Computed values

AgBS$_2$ in I$\bar{4}$2d, #122
functional: SevenNet-l3i5 (machine-learned potential)
shear modulus (Hill average): 17.08 GPa
Young's modulus (Hill average): 48.10 GPa
elastic constant C11: 132.3 GPa
elastic constant C12: 80.98 GPa
elastic constant C13: 69.94 GPa
elastic constant C33: 97.95 GPa

CdZn$_5$S$_3$Se$_3$ in P3m1, #156
functional: PET-OMat-S (machine-learned potential)
shear modulus (Hill average): 27.08 GPa
Young's modulus (Hill average): 70.39 GPa
elastic constant C11: 99.96 GPa
elastic constant C12: 39.25 GPa
elastic constant C13: 34.00 GPa
elastic constant C33: 112.2 GPa